Q: What does r2SCAN-D4/SMD//B3LYP-D4 give for scission of the In-O bond of In(OH)2(H2O)-OGa(OH)2(H2O) by HF2⁻ in aqueous medium, with In(OH)2(H2O)-OGa(OH)2(H2O) a cluster model of an oxide of In, Ga, Zn or Sn such as IGZO or ITO (3 extra explicit H2O, [etchant] = 1 M, incoming ligand coordinates to the metal first) (remark: this method missed its lab check; includes the metal's uptake of water; the metal may hold too few waters; forms with a further bridge, which can be much lower, were left out)?
A: The product-complex free energy at 25 °C, referenced to the free reactants is -69.2 kJ mol⁻¹.

Task: estimate the PBE0-D3(BJ)/SMD//B3LYP-D4 result for the wet-etch step in which HF2⁻, with NH4⁺ present, breaks the Si-Si bond of Si(OH)2-Si on an edge of a ten-atom silicon cluster terminated by H (cluster model of the (100) Si face), in aqueous solution (3 additional explicit water molecules, 1 M preassociated etchant, associative pathway) (remark: this method missed its lab check).
Answer: product-complex free energy at 25 °C, referenced to the free reactants -61.7 kJ mol⁻¹

Q: What does ωB97M-V/C-PCM//B3LYP-D4 give for the aqueous cleavage of the Si-Si bond of Si(NH2)3-SiH3 (a cluster model of silicon-rich nitride) by water (associative route in pure H₂O, 3 explicit waters in addition to the reactants) (remark: this method missed its lab check)?
A: The product-complex free energy at 25 °C, referenced to the free reactants is -108.4 kJ mol⁻¹.

Q: What does LC-ωPBE-D3(BJ)/SMD//B3LYP-D4 give for the reaction of the HF2⁻ anion with Zr(OH)F2–OZr(OH)3 (model compound for ZrO2) that cleaves the Zr–O linkage in water (3 extra explicit H2O, [etchant] = 1 M, incoming ligand coordinates to the metal first) (remark: this method missed its lab check; includes the metal's uptake of water; the metal may hold too few waters; forms with a further bridge, which can be much lower, were left out)?
A: The product-complex free energy at 25 °C, referenced to the free reactants is -150.0 kJ mol⁻¹.

Task: estimate the ωB97M-V/SMD//B3LYP-D4 result for the aqueous cleavage of the Ge-O bond of Ge(OH)3-OGe(OH)3 (a cluster model of GeO2) by H3PO4 (2 further explicit waters, etchant at 1 mol/L, associative path) (remark: this method missed its lab check).
Answer: product-complex free energy at 25 °C, referenced to the free reactants 9.3 kJ mol⁻¹

Q: What does ωB97M-V/SMD//B3LYP-D4 give for Si(OSiH3)F2–OSiH3 + H3O⁺(aq) (Si–O acid hydrolysis, SiO2 cluster model) (microsolvated by 4 extra waters, 1 mol/L etchant, associative route) (remark: this method missed its lab check; probably too high, as the hydronium must stay beside the bond)?
A: The product-complex free energy at 25 °C, referenced to the free reactants is 44.4 kJ mol⁻¹.

Task: estimate the DLPNO-CCSD(T)/CBS//B3LYP-D4 plus ωB97M-V/SMD solvation result for the aqueous cleavage of the Si-Si bond of Si(NH2)3-SiH3 (a cluster model of silicon-rich nitride) by F⁻ (microsolvated by 3 extra waters, 1 mol/L etchant, associative route) (remark: this method missed its lab check).
Answer: product-complex free energy at 25 °C, referenced to the free reactants -65.8 kJ mol⁻¹

Task: estimate the LC-ωPBE-D3(BJ)/SMD//B3LYP-D4 result for Si–Ge bond cleavage in SiH2(OH)-GeH3 (SiGe cluster model) by OH⁻ and N(CH3)4⁺ in aqueous solution (3 additional explicit water molecules, 1 M preassociated etchant, associative pathway) (remark: this method missed its lab check).
Answer: product-complex free energy at 25 °C, referenced to the free reactants -90.7 kJ mol⁻¹

Task: estimate the ωB97M-V/SMD//B3LYP-D4 result for the scission of the Si-N bond of Si(OH)3-NHSi(NH2)3 (a Si3N4 model cluster) by OH⁻ in aqueous solution (microsolvated by 3 extra waters, 1 mol/L etchant, associative route) (remark: this method missed its lab check).
Answer: product-complex free energy at 25 °C, referenced to the free reactants -39.5 kJ mol⁻¹

Q: What does PBE0-D3(BJ)/SMD//B3LYP-D4 give for the aqueous reaction of HF with Si(NH2)2(OH)–NHSiH3 (a molecular model of silicon nitride) to cleave the Si–N linkage (associative path, 1 extra explicit water, 1 M etchant) (remark: this method missed its lab check)?
A: The product-complex free energy at 25 °C, referenced to the free reactants is -72.1 kJ mol⁻¹.